Q: What does HSEsol give for IrNiSe4 (C2/m)?
A: The density of states within about 0.2 eV of the Fermi level is 0.267 states/eV per atom.

Q: What does r2SCAN meta-GGA give for a (110) film of La5AgZn4 (about 8 Å thick, with Au for the outermost Ag)?
A: The density of states within about 0.2 eV of the Fermi level is 0.852 states/eV per atom.

Q: What does HSE12s give for the (10-10) surface plane of RuB (P6<sub>3</sub>/mmc) (7.4 Å film)?
A: The density of states within about 0.2 eV of the Fermi level is 0.353 states/eV per atom.

Q: What does HISS give for InSn<sub>3</sub> (I4/mmm)?
A: The density of states within about 0.2 eV of the Fermi level is 0.430 states/eV per atom and the mean Fermi velocity is 13.26 10⁵ m/s.

Task: estimate the DFT-LDA result for the (100) surface plane of Sc<sub>2</sub>ZrIn (I4/mmm) (13.1 Å film).
Answer: density of states within about 0.2 eV of the Fermi level 1.619 states/eV per atom

Q: What does DFT (PBEsol) give for the (010) surface plane of Sc<sub>3</sub>PTe (P2<sub>1</sub>/m) (3.9 Å film)?
A: The density of states within about 0.2 eV of the Fermi level is 0.965 states/eV per atom.

Q: What does DFT (PBEsol) give for the (001) surface plane of rock salt GaP (12.7 Å film)?
A: The density of states within about 0.2 eV of the Fermi level is 0.591 states/eV per atom.

Task: estimate the WC result for the (001) surface plane of Ta<sub>6</sub>Mo<sub>5</sub>Co (Immm) (20.2 Å film).
Answer: density of states within about 0.2 eV of the Fermi level 0.745 states/eV per atom

Q: What does r2SCAN meta-GGA give for a (11-20) film of BaSrF2 (about 9 Å thick (on the ordered crystal's own axes))?
A: The density of states within about 0.2 eV of the Fermi level is 0.316 states/eV per atom.

Q: What does DFT (PBEsol) give for the (111) surface plane of Ca<sub>2</sub>Rh (Fm-3m) (15.7 Å film)?
A: The density of states within about 0.2 eV of the Fermi level is 0.820 states/eV per atom.

Q: What does SCAN+rVV10 give for the (110) surface plane of Ta<sub>5</sub>W<sub>4</sub>Ru (P4/mmm) (9.0 Å film)?
A: The density of states within about 0.2 eV of the Fermi level is 0.756 states/eV per atom.

Q: What does HSE06 hybrid DFT give for the (101) surface plane of Zr<sub>4</sub>AuAg (P4/mmm) (12.5 Å film)?
A: The density of states within about 0.2 eV of the Fermi level is 0.574 states/eV per atom.

Q: What does HSE06 hybrid DFT give for a (10-10) film of VNi3 (about 8 Å thick)?
A: The density of states within about 0.2 eV of the Fermi level is 0.368 states/eV per atom.

Q: What does r2SCAN meta-GGA give for the (10-10) surface of NbW2 (P-3m1) (15.6 Å film)?
A: The density of states within about 0.2 eV of the Fermi level is 0.648 states/eV per atom.

Q: What does HSE06 hybrid DFT give for the (100) surface plane of Au<sub>8</sub>Zn<sub>2</sub>Sn (C2/m) (14.1 Å film)?
A: The density of states within about 0.2 eV of the Fermi level is 0.235 states/eV per atom.

Q: What does optB88-vdW give for the (11-20) surface plane of La<sub>2</sub>BiTe (R-3m) (6.9 Å film)?
A: The density of states within about 0.2 eV of the Fermi level is 0.488 states/eV per atom.

Q: What does HSE06 hybrid DFT give for the (100) surface plane of LaRhSn<sub>3</sub> (I4mm) (9.5 Å film)?
A: The density of states within about 0.2 eV of the Fermi level is 0.384 states/eV per atom.

Q: What does HISS give for the (100) surface plane of ZrNb<sub>2</sub>N (P4/nmm) (9.8 Å film)?
A: The density of states within about 0.2 eV of the Fermi level is 0.510 states/eV per atom.

Task: estimate the HSE06 hybrid DFT result for the (110) surface of W2PtPd3 (Pmm2) (4.5 Å film).
Answer: density of states within about 0.2 eV of the Fermi level 0.538 states/eV per atom

Task: estimate the rMS-RPBEl result for the (110) surface plane of AgIn<sub>5</sub> (P4/mmm) (6.9 Å film) (remark: doubtful).
Answer: density of states within about 0.2 eV of the Fermi level 0.318 states/eV per atom

Q: What does r2SCAN meta-GGA give for BaMg<sub>2</sub>Au (Cmcm)?
A: The density of states within about 0.2 eV of the Fermi level is 0.532 states/eV per atom.

Q: What does r²SCAN+SOC give for the (010) surface plane of Pu (Fddd) (9.7 Å film)?
A: The density of states within about 0.2 eV of the Fermi level is 2.312 states/eV per atom.

Task: estimate the DFT (PBEsol) result for the (10-10) surface plane of YGa<sub>3</sub>Al<sub>2</sub> (P-3m1) (15.7 Å film).
Answer: density of states within about 0.2 eV of the Fermi level 0.357 states/eV per atom

Q: What does DFT (PBEsol) give for the (001) surface plane of MnAlSi (P4/nmm) (5.7 Å film)?
A: The density of states within about 0.2 eV of the Fermi level is 0.747 states/eV per atom, the spin polarisation near the Fermi level is -22.56 % and the largest spin moment on one atom is 1.640 μB.